Simulation summary

| formula | space group | system | functional | remark | result |
|---|---|---|---|---|---|
| gas-phase ligand exchange between Rh(CH$_{2}$CHCH$_{2}$)(CO)$_{2}$ and SiH$_{2}$Cl$_{2}$ to form RhCl(CO)$_{2}$ and SiH$_{2}$ClCH$_{2}$CHCH$_{2}$ | - | - | PW6B95-D3(BJ)//ωB97X-D3(BJ) | not checked against measurements | transition-state enthalpy at 298 K (relative to the separated reactants, singlet path, step 1 of 2) 82.9 kJ/mol |
| SiHF(a) → SiH(a) + F(a) on the Ir(111) facet | - | - | optB88-vdW//rev-vdW-DF2 | not checked against measurements | reaction energy (each species adsorbed separately) 1.14 eV |
| gallium monoarsenide | #216 | (111)[11$\bar{2}$] shear test under a steady hydrostatic tensile preload of 2 GPa, otherwise free to deform, stress and strain zeroed after preloading | RPBE | - | true shear stress (at 21% shear strain) 4.56 GPa; true shear stress (at 24.5% shear strain) 4.93 GPa; true shear stress (at 28% shear strain) 5.21 GPa; true shear stress (at 31.5% shear strain) 5.37 GPa; true shear stress (at 35% shear strain) 5.41 GPa; true shear stress (at 38.5% shear strain) 5.40 GPa |
| sublimation Zn2(C6H12NS2)4(s) → Zn2(C6H12NS2)4(g) (C6H12NS2 has SMILES CCN(C(=S)[S-])C(C)C) | - | molecular crystal, space group P21/c, Z = 2 in the primitive cell | rev-vdW-DF2 | this method missed its lab check on differences between like compounds; probably too high, as the crystal has no thermal expansion or disorder | sublimation entropy at 298 K and 1 bar 316 J/(mol K) |
| the reaction Ru(PF3)* → Ru* + PF3* on Ru(0001) precovered with 5.9 P per nm² | - | 1.02 nm² cell | r2SCAN+rVV10//rev-vdW-DF2 | the same calculation in rev-vdW-DF2 missed its lab check on clean surfaces' barriers; the surface itself rearranges; the barrier may be too low, as DFT didn't follow the whole path; the clean surface's value is doubtful | energy of the transition state less that on the clean surface, both relative to the gas 0.35 eV |
| fluorinated rutile SnO2(110), with 4.7 terminal F and 4.7 bridging F per nm² | - | etch step *SnF + HF(g) → *SnF-F + H (on 1 O) (HF splitting its H-F bond), 1.29 nm² cell | r2SCAN+rVV10 | sensitive to the slab's thickness | length of the new Sn-F bond in the product 1.96 Å |
| MoO(OH) adsorbate on the Si termination of hexagonal MoSi$_{2}$(10$\bar{1}$1) | - | - | r2SCAN+rVV10//rev-vdW-DF2 | the same calculation in rev-vdW-DF2 missed its lab check | formation energy (against Mo(s), H2O(g) and H2(g)) -1.94 eV |
| gaseous Si(SiMe3)F3 | - | name: trifluoro(trimethylsilyl)silane | binary-encounter-Bethe (BEB) theory on Hartree-Fock orbitals with an ωB97M-V threshold | not checked against measurements | total electron-impact ionization cross section at 100 eV 15.8 Å²; total electron-impact ionization cross section at 200 eV 13.1 Å²; total electron-impact ionization cross section at 500 eV 7.96 Å²; total electron-impact ionization cross section at 1000 eV 4.91 Å² |
| Ruddlesden-Popper-type Sr$_{2}$TiO$_{4}$ with 1 La and 1 Al substituting for Sr and Ti, respectively, per 4 formula units | - | lowest arrangement found, stress-free, space group Pmm2, the ideal Ruddlesden-Popper cell's axes a ≤ b | DFT-LDA | not checked against measurements | lattice constant a 3.803 Å; lattice constant b 3.803 Å; lattice constant c 12.375 Å; volume per formula unit 89.47 Å³; mean bond angle at the anions that join octahedra 177.0 degrees; largest deviation of a cell angle from 90° 0.1 degrees |
| reaction of adsorbed BI with adsorbed H to form adsorbed HI and adsorbed B on molybdenum (321) | - | - | RPBE//rev-vdW-DF2 | not checked against measurements | reaction energy (each species adsorbed separately) 1.03 eV |
| underdense amorphous InGaZnO$_{4}$ of density 5.53 g/cm³ | - | Zn atom (bonded to 4 O; 2.99 Å from the defect) at an O vacancy (charge 0; the missing O was bonded to 1 In and 2 Ga; nearest metals Ga at 1.6 Å, In at 1.7 Å, Ga at 2.5 Å, Zn at 3.0 Å and Ga at 3.5 Å) | r2SCAN meta-GGA | such values missed their lab check; a learned potential made the glass | quadrupole coupling C_Q of ⁶⁷Zn 15.3 MHz; field-gradient asymmetry η 0.82 |
| nickel monoaluminide | #221 | bound Ar–vacancy pair, with the vacancy on the Ni site,, Ar coordinated by 8 Al and 6 Ni, vacancy formation energy included, Ar referenced to Ar gas and removed Ni to elemental Ni | RPBE on rescaled r2SCAN geometries | not checked against measurements | solution energy (without zero-point energy) 8.20 eV; solution energy (with zero-point energy from r2SCAN) 8.24 eV |